First-principles data

formula  symmetry  method  atomic volume [Å³/atom]
ZrCu2Si2  I4/mmm  r2SCAN  14.2